{"formula": "CaAuZn2Si", "sg": "I4mm, no. 107", "case": "-1.2% uniaxial strain along [100]", "xc": "DFT-r2SCAN", "electronic DOS in a window of about ±0.2 eV centered on the Fermi energy [states/eV per atom]": 0.292, "energy relative to the unstrained structure [meV atom⁻¹]": 1.125, "σ (uniaxial, tension positive) [GPa]": -1.506}
{"formula": "CaCu4In", "sg": "F-43m, no. 216", "xc": "rev-vdW-DF2", "electronic DOS in a window of about ±0.2 eV centered on the Fermi energy [states/eV per atom]": 0.473}
{"formula": "Co2RuSi2", "sg": "I4/mmm, no. 139", "case": "+2% biaxial strain in the (001) plane, other dimensions held", "xc": "mBEEF", "electronic DOS in a window of about ±0.2 eV centered on the Fermi energy [states/eV per atom]": 0.507, "spin polarization ratio near the Fermi energy [%]": -50.83, "largest atomic spin magnetic moment [Bohr magnetons]": 1.286, "energy relative to the unstrained structure [meV atom⁻¹]": -10.63, "average in-plane stress (tensile positive) [GPa]": 5.329}
{"formula": "TiAu5", "sg": "Cmmm, no. 65", "case": "at 20 GPa", "xc": "BLYP", "electronic DOS in a window of about ±0.2 eV centered on the Fermi energy [states/eV per atom]": 0.695, "spin polarization ratio near the Fermi energy [%]": 24.80, "largest atomic spin magnetic moment [Bohr magnetons]": 0.507}
{"formula": "CaYZn2Ge2", "sg": "P-3m1, no. 164", "xc": "DFT (LDA)", "electronic DOS in a window of about ±0.2 eV centered on the Fermi energy [states/eV per atom]": 0.384}
{"formula": "CuNiSn4", "sg": "P4/mmm", "xc": "DFT-PBEsol", "electronic DOS in a window of about ±0.2 eV centered on the Fermi energy [states/eV per atom]": 0.362, "direction-averaged Drude plasma frequency [eV]": 6.452, "bare in-plane plasma frequency ω_p,ab [eV]": 6.209, "Drude plasma frequency for light polarized along c [eV]": 6.912, "⟨ρλ⟩ (orientational average) [10⁻¹⁶ Ω m²]": 11.38, "basal-plane ρλ [10⁻¹⁶ Ω m²]": 12.04}
{"formula": "TiAg", "sg": "Pmma", "case": "-1.2% biaxial strain in the (010) plane", "xc": "LAK", "electronic DOS in a window of about ±0.2 eV centered on the Fermi energy [states/eV per atom]": 0.722, "average Fermi velocity [10⁵ m/s]": 3.933, "spin polarization ratio near the Fermi energy [%]": -5.02, "largest atomic spin magnetic moment [Bohr magnetons]": 0.985}
{"formula": "CuInSn", "sg": "P6_3mc, no. 186", "case": "on the lattice of AuInSn", "xc": "mBEEF", "electronic DOS in a window of about ±0.2 eV centered on the Fermi energy [states/eV per atom]": 0.462}